Simulation summary

r2SCAN predicts that the (001) surface of YRu2SiC [Cmcm] has a surface energy of 2.24 J/m². r2SCAN predicts that the (100) surface plane of cubic ordered Hf₀.₇₅Zr₀.₂₅N [#221] has a surface energy of 1.65 J/m². r2SCAN+rVV10 gives the (001) surface of SiBr2Cl2 [C2/c] a surface energy of 0.09 J/m². r2SCAN predicts that the (310) surface plane of cubic La₃Ni₄Ga₄ intermetallic [#217] has a surface energy of 1.31 J/m². r2SCAN gives the (120) surface plane of triclinic Ni₉O₁₀ (nickel oxide) [#2] a surface energy of 1.12 J/m². r2SCAN+rVV10 gives the (001) surface plane of monoclinic LiZr₂Te₄ (lithium zirconium telluride) [#10] (another termination) a surface energy of 0.39 J/m². r2SCAN gives the (011) surface plane of orthorhombic ordered Mg₀.₅Cd₀.₅ [#51] a surface energy of 0.65 J/m². r2SCAN gives the (0001) surface plane of rhombohedral LiBiS₂ (lithium bismuth sulfide) [#166] a surface energy of 0.32 J/m².